DFT results

With DFT-r2SCAN, we obtain for the (110) surface of La5Ga4Al (P4/mmm) (10.5 Å film) a surface energy γ of 0.89 J/m2. With HISS, we obtain for NiSr2PoO6 (C2/m) a theoretical largest gap near EF of 0.408 eV and a theoretical ε(lowest unoccupied) − ε(highest occupied) of 0.408 eV. Calculations on Na substituting for In in wurtzite InP (P63mc) (1 in 18) with r2SCAN+rVV10 (remark: doubtful: the moment doesn't fit the electron count, so bands are partly filled on this k-mesh) yield a total magnetic moment per cell of 1.25 μB and a largest local magnetic moment (spin contribution) of 0.191 μB. With DFT-PBEsol, we obtain for Ba4MgIn (P4/mmm) an atomic volume of 45.2 Å^3/atom.